When GaAl₅N₆ (P3m1) (-1% axial strain in the [0001] direction) is calculated with DFT-r2SCAN, the E_strained − E_unstrained is 1.523 meV atom⁻¹ and the σ (uniaxial, tension positive) is -4.440 GPa.

We ran DFT-PBEsol on α-V2O5 (Pmmn) (+1.5% uniaxial strain along [010]) and found that its E_strained − E_unstrained is 0.942 meV atom⁻¹ and its σ (uniaxial, tension positive) is 1.619 GPa.

We ran PET-OMAD-S (machine-learned potential) on zinc-blende cadmium selenide (-1.2% (110) biaxial strain) and found that its E_strained − E_unstrained is 1.772 meV atom⁻¹ and its average in-plane stress (σxx + σyy)/2 (tensile > 0) is -0.856 GPa.

When Sc₂GaP (Cmcm) (-1% (001) biaxial strain) is calculated with MACE-MPA-0 (machine-learned potential), the E_strained − E_unstrained is 1.897 meV atom⁻¹ and the average in-plane stress (σxx + σyy)/2 (tensile > 0) is -1.555 GPa.